Computed values

Calculations on Eu$_{2}$GeIn (Pbcm) with r²SCAN+rVV10 yield a bulk elastic modulus of 47 GPa.
With r²SCAN, we obtain for Ca$_{5}$Ga$_{6}$O$_{14}$ (Cmc2$_{1}$) a bulk elastic modulus of 106 GPa.
With r²SCAN+rVV10, we obtain for Sc5TaC4 (C2/m) a bulk elastic modulus of 135 GPa.
Calculations on Ag$_{2}$GeHgS$_{2}$Se$_{2}$ (Pc) with r²SCAN yield a bulk elastic modulus of 49 GPa.
Calculations on Co4ZnSi3 (R3) with r²SCAN yield a bulk elastic modulus of 212 GPa.
With r²SCAN, we obtain for Sc3Fe2Si3 (Cmcm) a bulk elastic modulus of 110 GPa.
With r²SCAN, we obtain for Al$_{3}$Co$_{4}$Ge (Im$\bar{3}$m) a bulk elastic modulus of 189 GPa.
With r²SCAN, we obtain for O$_{32}$ReZr$_{15}$ (P1) a bulk elastic modulus of 227 GPa.
With r²SCAN+rVV10, we obtain for HgV2O6 (Pbcn) a bulk elastic modulus of 135 GPa.
Calculations on LiMnO$_{5}$P (P$\bar{1}$) with r²SCAN+U yield a bulk elastic modulus of 119 GPa.
With r²SCAN, we obtain for MAB phase AlB$_{2}$Mn$_{2}$ a bulk elastic modulus of 138 GPa.
Calculations on SrCuIn4 (Cmcm) with r²SCAN yield a bulk elastic modulus of 50 GPa.